Calculated properties

(10-1) C3H4KN7O surface (space group P2_1), K (out of KH) termination above O, H (out of KH) and HN2 by r²SCAN+rVV10 → E_surf 0.23 J/m2
(001) Hf2N2S surface (space group Immm), half a plane of S termination above Hf by r2SCAN → E_surf 1.05 J/m2